First-principles data

RbGaSbH (P3m1)
functional: HLE17
remark: doubtful
harmonic mean of the directional hole effective masses: 0.140 mₑ